Calculated properties

Task: estimate the PBEsol at r2SCAN's lattice result for the (Hf_Y + Al_Y) complex in C-type O3Y2 (q = -1, point group C1).
Answer: mean distance from Al to 2 O neighbours (for the defect's Al) 1.797 Å

Q: What does DD-r2SCAN + one-dimensional multiphonon theory with HSE06 coupling give for Ti on Ga's site in zinc-blende GaP (F-43m) (net spin 0 μB at charge +1 and 1 μB at charge 0) (remark: other routes probably dominate; depends on where the coupling is taken; such values missed their lab check badly, and real capture can be far faster)?
A: The direct multiphonon capture cross-section at 300 K (hole capture at charge 0) is 1.6e-23 cm².

Task: estimate the rev-vdW-DF2 result for HI on the (001) face of Al/Cu-terminated η2-CuAl in the b < c < a setting (remark: some starts fell apart, so it may be short-lived).
Answer: zero-point energy change on adsorption 0.02 eV, net Bader charge on the adsorbate -0.08 e, work function change on adsorption (one adsorbate per 1.23 nm²) -0.27 eV and highest harmonic wavenumber of the adsorbate 1953 cm-1

Q: What does RPBE on r2SCAN geometries give for vacancy-assisted Y migration in AlOs (Pm-3m, no. 221) (at an Al lattice site with a paired Al vacancy, rich limits bounded by the pure elements or by spontaneously forming vacancies, no competing compounds included) (remark: the same calculation in r2SCAN missed its lab check; an upper bound; diffusion in real samples may be far faster)?
A: The activation energy of diffusion with equilibrium vacancies (Os-rich) is 5.40 eV and the activation energy of diffusion with equilibrium vacancies (Al-rich) is 6.12 eV.

Task: estimate the rev-vdW-DF2//r2SCAN+rVV10 result for the reaction Si2Cl6(g) → Si2Cl5* + Cl* (dissociative adsorption) at neighbouring atoms of two dimers in one row (bare Si and bare Si) on hydrogen-passivated (2×1) reconstruction of the silicon (001) surface, outside the reaction site (cell cross-section 2.36 nm² parallel to the surface) (remark: r2SCAN+rVV10 missed its lab check on barriers).
Answer: activation barrier (from the adsorbed state) 0.02 eV, transition-state energy (relative to the separated reactants) -0.53 eV, reverse barrier 2.25 eV and overall barrier (largest rise from any state to a later one) 0.02 eV

Task: estimate the HSE06 ΔSCF on r2SCAN+rVV10 geometries result for an N atom (bonded to 2 C and Si) of intact adsorbed SiH3(NiPr2) on hydroxylated m-ZrO2(-111) slab with 4.5 bridge-bonded OH per nm² of surface (at a coverage of 0.75/nm²) (remark: not checked against measurements; a bond of the surface opens).
Answer: core-level N 1s binding-energy shift (relative to N bonded to 2 C and Si in gaseous SiH3(NiPr2)) -1.67 eV

Task: estimate the r2SCAN meta-GGA result for Ti on Al's site next to interstitial H in wurtzite AlN (P63mc) (net spin 1 μB at charge +1 and 0 μB at charge 0, in a metastable form at charge +1) (remark: one charge is never the lowest (negative U); such barriers missed their lab check, and real ones can be far lower).
Answer: classical capture barrier from the configuration-coordinate curves (electron capture at charge +1) 1.73 eV, classical capture barrier from the configuration-coordinate curves (hole capture at charge 0) 0.00 eV and Marcus capture barrier (hole capture at charge 0) 0.01 eV

Task: estimate the LAK on r2SCAN geometries result for an O atom (bonded to 4 In; 3.52 Å from the defect) at an O vacancy holding one H (charge +1; as H on metal; the missing O was bonded to 1 In and 2 Ga; nearest metals Ga at 1.7 Å, Ga at 2.2 Å, In at 2.3 Å, In at 3.0 Å and Zn at 3.4 Å) in amorphous In-Ga-Zn oxide (In:Ga:Zn = 2:1:1) (remark: such values missed their lab check; a learned potential made the glass).
Answer: quadrupole coupling C_Q of ¹⁷O 2.01 MHz

Task: estimate the ωB97M-V/SMD//B3LYP-D4 with no outer waters result for aqueous [Mn(C2H4NO2)(OH)(H2O)3] (distorted octahedral, sextet, ligand bound by 1 amine N and 1 carboxyl O; ligand, in any protonation state: glycinate).
Answer: HOMO energy -8.323 eV, LUMO energy (may be a diffuse state) 0.579 eV, continuum solvation energy -237.2 kJ/mol and dipole moment 15.73 D

Q: What does HSE06-D3//r2SCAN+rVV10 give for GaMe3 adsorbed on β-Si3N4(0001) with 6.0 Cl and 6.0 NH per nm² (coverage 0.67 per nm², reacted: split into GaC2H6Cl (with Cl from the surface, unbound) and CH3 (on Si), 1 Ga-C bond opened) (remark: not checked against measurements; other products may be lower)?
A: The reactive adsorption energy from the gas (negative if exothermic) is -1.06 eV.

Task: estimate the r2SCAN meta-GGA result for vacancy-assisted Ti migration in Os (P6_3/mmc, no. 194) (substitutional on the Os site, paired with V_Os) (remark: this method missed its lab check on differences between solutes).
Answer: activation energy of diffusion with equilibrium vacancies 6.38 eV and activation energy of diffusion at a fixed vacancy concentration 3.10 eV

Q: What does rev-vdW-DF2 give for the reaction CoCp2* → Co(cyclo[CCHCHCHCH])(Cp)* + H* on Co/Si-terminated CoSi(100) precovered with 3.8 I per nm² (1.56 nm² cell) (remark: the search may have missed a lower arrangement of the layer)?
A: The C-H distance in the transition state (breaking bond) is 1.57 Å, the magnitude of the transition state's imaginary frequency (rigid slab) is 724 cm-1, the net Bader charge on the adsorbate in the transition state is 0.31 e and the zero-point correction to the forward barrier is -0.13 eV.

Q: What does r2SCAN meta-GGA give for Cd on Ga's site at the perfect basal screw dislocation in GaN (P6_3mc, no. 186) (Burgers vector 1/3⟨11-20⟩, line along ⟨11-20⟩, core structure: shuffle set, in the middle of a six-membered ring, one defect per 12.7 Å of line)?
A: The distance from Cd to its nearest atom (in the bulk, charge -1) is 2.18 Å and the Löwdin charge of Cd (in the bulk, charge -1) is 1.54 e.

Task: estimate the PBEsol on r2SCAN geometries result for dissolved Ag in NV (P-6m2, no. 187) (Δμi ≤ 0 and vacancy E_f ≥ 0 as the only bounds on the rich limits, no limits from other compounds) (remark: the same calculation in r2SCAN missed its lab check; this route is in doubt).
Answer: equilibrium activation energy of diffusion by V vacancies, from its most stable site (V-rich) 7.26 eV, equilibrium activation energy of diffusion by N vacancies, from its most stable site (V-rich) 6.00 eV, equilibrium activation energy of diffusion by V vacancies, from its most stable site (N-rich) 4.50 eV and equilibrium activation energy of diffusion by N vacancies, from its most stable site (N-rich) 14.28 eV

Task: estimate the HSE06 hybrid DFT result for Hg_Si in zinc-blende Si0.5Ge0.5 (an ordered alloy, charge +1, spin 3/2, about Td symmetry, nucleus: Si with 4 Ge at 2.40 Å, 7.87 Å from the atom with the most spin, mean of 12 alike) (remark: the ground state is unsure; probably depends on the cell's size; sensitive to the k-mesh; the isotropic part lacks core polarization).
Answer: principal ²⁹Si hyperfine value (smallest in size) -0.49 MHz, principal ²⁹Si hyperfine value (middle in size) -0.64 MHz and principal ²⁹Si hyperfine value (largest in size) -3.09 MHz

Task: estimate the DFT (PBEsol) result for the band of the torsion of CH3 bonded to N (mixed with the skeletal bend at Hf bonded to two Ge and three N; 4 modes per cell) at the reacting site after the step Hf(NMe2)4 → Hf(NMe2)3* + NMe2* on bare buckled-dimer Ge(100)-p(2×2) surface (cell covering 1.3 square nanometres) (remark: not checked against measurements; another conformer than in r2SCAN+rVV10; the product may have lower forms).
Answer: infrared intensity (per cell, field normal to the surface) 1.9 km/mol